{"compound": "interstitial O near the interface of monoclinic HfO2(001) on amorphous SiO2", "system": "6.3 Å into the monoclinic HfO2 from interface 1, bonded to 3 Hf + 1 O at charge +2, bonded to 3 Hf at charge -2", "method": "HISS", "remark": "one site in one model; a metastable level in HSE06; the same calculation in HSE06 missed its lab check", "defect level (0/-1) measured from the valence band edge of monoclinic HfO2 [eV]": 3.21}